When Sr$_2$Ag$_6$Sn (P$\bar{3}$m1) is calculated with DFT-r2SCAN, the 400–700 nm absorption cross section per volume of a sphere in water in the small-particle limit is 26 μm²/μm³ and the 700–1350 nm absorption cross section per volume of a sphere in water in the small-particle limit is 4.4 μm²/μm³.
When AgZn2GaAl (P21/m) is calculated with DFT-r2SCAN, the 400–700 nm absorption cross section per volume of a sphere in water in the small-particle limit is 8.2 μm²/μm³ and the 700–1350 nm absorption cross section per volume of a sphere in water in the small-particle limit is 3.0 μm²/μm³.